{"compound": "L12 hafnium trialuminide", "system": "spin-orbit: if heavy", "method": "the Boltzmann equation for a metal (r²SCAN, scaled by Ziman's formula, with PBEsol's spin-orbit correction)", "phonon-limited resistivity at 77 K from the Ziman formula (r2SCAN, including any spin-orbit correction) [uOhm cm]": 1.07}
{"compound": "Hf4CN3", "space_group": "Pm-3m", "system": "spin-orbit: if heavy", "method": "the Boltzmann equation for a metal (r²SCAN, scaled by Ziman's formula, with PBEsol's spin-orbit correction)", "phonon-limited resistivity at 77 K from the Ziman formula (r2SCAN, including any spin-orbit correction) [uOhm cm]": 1.84}
{"compound": "rock-salt hafnium carbide", "space_group": "Fm-3m", "system": "spin-orbit: if heavy", "method": "the Boltzmann equation for a metal (r²SCAN, scaled by Ziman's formula, with PBEsol's spin-orbit correction)", "phonon-limited resistivity at 77 K from the Ziman formula (r2SCAN, including any spin-orbit correction) [uOhm cm]": 1.09}
{"compound": "Pd5Ag3Au4", "space_group": "Pmm2", "method": "the Boltzmann equation for a metal (r²SCAN, scaled by Ziman's formula, with PBEsol's spin-orbit correction)", "phonon-limited resistivity at 77 K from the Ziman formula (r2SCAN, including any spin-orbit correction) [uOhm cm]": 0.78}